SiH2I* → SiH2* + I* on the Si-terminated Mo5Si3(110) surface; rev-vdW-DF2 (remark: not checked against measurements); ΔEr (each adsorbed species calculated separately): -0.45 eV
α-aluminum oxide in R-3c, rhombohedral, Zr incorporated on the Al sublattice next to Hf incorporated on the Al sublattice, charge +1, spin 1/2, about C3 symmetry, nucleus: Al with 6 O at 1.83 to 2.01 Å, 3.49 Å from the atom with the most spin, mean of 3 alike; hybrid DFT (HSE06); ²⁷Al nuclear quadrupole coupling constant (NQCC): -4.00 MHz; η: 0.69; Voronoi atomic spin population ρ: 0.001 electrons
ZrSSe (Se-Zr-S from the bottom) on HfSe2 bilayer in AbC AbC stacking, stacking listed bottom to top, anions in uppercase, layers strained to a common in-plane lattice constant; rev-vdW-DF2 with spin-orbit coupling (remark: not checked against measurements; rough, as the gap is nearly or fully closed); valence band edge Ev at the zone centre relative to the vacuum above the top surface: -5.475 eV; proportion of the valence-band-edge state localised in layer 1 from the bottom: 98 %; proportion of the valence-band-edge state localised in layer 2 from the bottom: 2 %; EC(M) − E_vac,top: -5.344 eV; CBM weight on layer 1 from the bottom: 7 %; CBM weight on layer 2 from the bottom: 93 %
zinc blende indium(III) phosphide, P vacancy next to Cd incorporated on the In sublattice, charge 0, atom: Cd with 3 P at 2.49 Å, part of the defect; DFT (r2SCAN) (remark: the vacancy's electrons may be shared out unevenly); ground-state Bader charge of Cd: 0.54 e